Calculated properties

We ran PBEsol on InAlO3 (C2/m) and found that its conduction-band effective mass is 0.29 mₑ. When ordered Ba<sub>0.5</sub>Sr<sub>0.5</sub>Hf<sub>0.5</sub>Ti<sub>0.5</sub>O<sub>3</sub> (Cm) is calculated with PBE, the conduction-band effective mass is 0.67 mₑ.